Within r²SCAN with semicore states, an In atom (bonded to 4 O at 2.05 to 2.10 Å) in a-InZnO (In:Zn = 1:2) (no defects, quench #5) (remark: such values missed their lab check, which had only other elements; a learned potential made the glass) is found to have a QCC C_Q for In-115 of -224 MHz. Within r2SCAN meta-GGA, an In atom (bonded to 6 O; 3.95 Å from the defect) at an O vacancy holding one H (charge -1; as H on metal; the missing O was bonded to 3 In; nearest metals In at 1.8 Å, In at 2.1 Å, In at 2.7 Å, In at 3.5 Å and In at 3.6 Å) in a-InZnO (In:Zn = 2:1) (remark: such values missed their lab check, which had only other elements; a learned potential made the glass; it may ionize in a larger cell; metals trap two of the electrons, and in HSE06 such forms are almost never as stable as charge +1) is found to have a QCC C_Q for In-115 of -168 MHz and a η (EFG) of 0.27. Within LAK on r²SCAN geometries, an In atom (bonded to 6 O; 2.56 Å from the defect) at interstitial H (charge -1; as a hydroxyl; nearest metals Ga at 2.3 Å, In at 2.3 Å, In at 2.6 Å, In at 2.9 Å and Ga at 2.9 Å) in amorphous In-Ga-Zn oxide (In:Ga:Zn = 3:2:1) (remark: such values missed their lab check, which had only other elements; a learned potential made the glass; it may ionize in a larger cell; metals trap two of the electrons, and in HSE06 such forms are almost never as stable as charge +1; the sign means little, as η is near 1) is found to have a QCC C_Q for In-115 of -214 MHz. An In atom (bonded to 6 O; 3.87 Å from the defect) at an O vacancy (charge +2; the missing O was bonded to 2 In and 2 Zn; nearest metals Zn at 2.2 Å, In at 2.5 Å, Zn at 2.6 Å, In at 2.7 Å and Zn at 3.6 Å) in amorphous mixed oxide of indium, gallium and zinc in the atomic proportions 3:1:1 was studied in r2SCAN meta-GGA (remark: such values missed their lab check, which had only other elements; a learned potential made the glass), where its QCC C_Q for In-115 equals 139 MHz and its η (EFG) equals 0.47. An In atom (bonded to 6 O at 2.12 to 2.35 Å) in a-InGaO (In:Ga = 1:2) (no defects, quench #4) was studied in r²SCAN with semicore states (remark: such values missed their lab check, which had only other elements; a learned potential made the glass), where its QCC C_Q for In-115 equals -238 MHz. An In atom (bonded to 5 O and 1 H; to 6 O without the defect; 2.13 Å from the defect) at an O vacancy holding one H (charge +1; as H on metal; the missing O was bonded to 2 In and 2 Zn; nearest metals Zn at 1.9 Å, In at 2.2 Å, In at 2.3 Å, Zn at 2.7 Å and In at 3.8 Å) in amorphous In-Zn oxide (In:Zn = 5:1) was studied in LAK on r²SCAN geometries (remark: such values missed their lab check, which had only other elements; a learned potential made the glass; the sign means little, as η is near 1), where its QCC C_Q for In-115 equals -220 MHz. Within r²SCAN with semicore states, an In atom (bonded to 6 O at 2.09 to 2.31 Å) in amorphous In-Ga oxide (In:Ga = 2:1) (defect-free, quenched sample 3) (remark: such values missed their lab check, which had only other elements; a learned potential made the glass) is found to have a QCC C_Q for In-115 of -136 MHz. An In atom (bonded to 6 O at 2.07 to 2.46 Å) (the lower in coupling of 2 such) in amorphous mixed oxide of indium, gallium and zinc in the atomic proportions 10:1:1 (no defects, quench #7) was studied in r²SCAN with semicore states (remark: such values missed their lab check, which had only other elements; a learned potential made the glass), where its QCC C_Q for In-115 equals -301 MHz. Within r2SCAN meta-GGA, an In atom (bonded to 4 O; to 5 O without the defect; 2.73 Å from the defect) at interstitial H (charge -1; as a hydroxyl; nearest metals In at 2.6 Å, In at 2.7 Å, In at 2.7 Å, In at 2.8 Å and In at 2.9 Å) in amorphous-phase In$_{2}$O$_{3}$ (remark: such values missed their lab check, which had only other elements; a learned potential made the glass; it may ionize in a larger cell; metals trap two of the electrons, and in HSE06 such forms are almost never as stable as charge +1; includes a lasting rearrangement of the glass) is found to have a QCC C_Q for In-115 of -216 MHz and a η (EFG) of 0.73. An In atom (bonded to 6 O; 2.46 Å from the defect) at interstitial H (charge -1; as a hydroxyl; nearest metals In at 2.5 Å, In at 2.5 Å, Zn at 2.5 Å, In at 2.8 Å and In at 3.0 Å) in amorphous mixed oxide of indium, gallium and zinc in the atomic proportions 4:1:1 was studied in r2SCAN meta-GGA (remark: such values missed their lab check, which had only other elements; a learned potential made the glass; metals trap two of the electrons, and in HSE06 such forms are almost never as stable as charge +1; includes a lasting rearrangement of the glass; the sign means little, as η is near 1), where its QCC C_Q for In-115 equals -179 MHz and its η (EFG) equals 0.93. An In atom (with a share of the trapped electrons; neighbours O at 2.03, 2.15, 2.21, 2.34 and 2.48 Å; nearest metal In at 2.91 Å; 2.78 Å from the defect) at interstitial H (charge -1; as a hydroxyl; nearest metals In at 2.4 Å, In at 2.6 Å, In at 2.8 Å, In at 2.8 Å and In at 3.5 Å) in a-InGaO (In:Ga = 3:1) was studied in HSE06 on r²SCAN geometries (remark: such values missed their lab check, which had only other elements; a learned potential made the glass; it may ionize in a larger cell; metals trap two of the electrons, and in HSE06 such forms are almost never as stable as charge +1; includes a lasting rearrangement of the glass), where its QCC C_Q for In-115 equals -209 MHz and its η (EFG) equals 0.10. An In atom (bonded to 4 O and 1 H; to 5 O without the defect; 2.26 Å from the defect) at an O vacancy holding one H (charge +1; as H on metal; the missing O was bonded to 3 In and 1 Ga; nearest metals Ga at 1.7 Å, In at 2.4 Å, In at 2.4 Å, In at 2.8 Å and Zn at 3.5 Å) in amorphous mixed oxide of indium, gallium and zinc in the atomic proportions 5:1:6 was studied in LAK on r²SCAN geometries (remark: such values missed their lab check, which had only other elements; a learned potential made the glass), where its QCC C_Q for In-115 equals -212 MHz.